Computed values

NbPd4Ge (niobium palladium germanide) in C2/c
functional: r2SCAN meta-GGA
reflectivity (450 nm): 54 %
reflectivity (550 nm): 56 %
reflectivity (633 nm): 55 %
reflectivity (650 nm): 55 %

intermetallic CaScPd2 in P4/mmm
functional: r2SCAN meta-GGA
reflectivity (450 nm): 40 %
reflectivity (550 nm): 50 %
reflectivity (633 nm): 65 %
reflectivity (650 nm): 68 %

ordered Mg0.2Zn0.8Au in P4/mmm
functional: r2SCAN meta-GGA
reflectivity (450 nm): 75 %
reflectivity (550 nm): 73 %
reflectivity (633 nm): 75 %
reflectivity (650 nm): 75 %

C2Ga3NZr6 in C2/m
functional: r2SCAN meta-GGA
reflectivity (450 nm): 50 %
reflectivity (550 nm): 52 %
reflectivity (633 nm): 53 %
reflectivity (650 nm): 54 %

AsGe2S3Y6 in C2/m
functional: r2SCAN meta-GGA
reflectivity (450 nm): 32 %
reflectivity (550 nm): 32 %
reflectivity (633 nm): 35 %
reflectivity (650 nm): 35 %

Ti2Ni3Ir3 in Pmmm
functional: r2SCAN meta-GGA
reflectivity (450 nm): 65 %
reflectivity (550 nm): 65 %
reflectivity (633 nm): 63 %
reflectivity (650 nm): 63 %

Sc3Ni4Si4 (scandium nickel silicide) in Immm
functional: r2SCAN meta-GGA
reflectivity (450 nm): 47 %
reflectivity (550 nm): 51 %
reflectivity (633 nm): 50 %
reflectivity (650 nm): 50 %

LaYInGa in P4mm
functional: r2SCAN meta-GGA
reflectivity (450 nm): 60 %
reflectivity (550 nm): 62 %
reflectivity (633 nm): 61 %
reflectivity (650 nm): 61 %

intermetallic Ba2MgPt4Zn3 in P-4m2
functional: r2SCAN meta-GGA
reflectivity (450 nm): 44 %
reflectivity (550 nm): 54 %
reflectivity (633 nm): 59 %
reflectivity (650 nm): 59 %

B2 TbTl
functional: r2SCAN meta-GGA
reflectivity (450 nm): 62 %
reflectivity (550 nm): 64 %
reflectivity (633 nm): 62 %
reflectivity (650 nm): 63 %

intermetallic Ca3Zn4Ga4 in Immm
functional: r2SCAN meta-GGA
reflectivity (450 nm): 39 %
reflectivity (550 nm): 61 %
reflectivity (633 nm): 66 %
reflectivity (650 nm): 65 %

intermetallic Ti4Ir3Pd in Pmma
functional: r2SCAN meta-GGA
reflectivity (450 nm): 50 %
reflectivity (550 nm): 51 %
reflectivity (633 nm): 55 %
reflectivity (650 nm): 55 %

intermetallic HfCu6Ga6 in Immm
functional: r2SCAN meta-GGA
reflectivity (450 nm): 57 %
reflectivity (550 nm): 56 %
reflectivity (633 nm): 58 %
reflectivity (650 nm): 59 %

intermetallic LaNi2Sn2 in P4/nmm
functional: r2SCAN meta-GGA
reflectivity (450 nm): 40 %
reflectivity (550 nm): 43 %
reflectivity (633 nm): 48 %
reflectivity (650 nm): 48 %

BaPt2Ge2 in C2/c
functional: r2SCAN meta-GGA
reflectivity (450 nm): 42 %
reflectivity (550 nm): 46 %
reflectivity (633 nm): 48 %
reflectivity (650 nm): 49 %

intermetallic Ca2LaMg5 in I4/mmm
functional: r2SCAN meta-GGA
reflectivity (450 nm): 58 %
reflectivity (550 nm): 69 %
reflectivity (633 nm): 66 %
reflectivity (650 nm): 65 %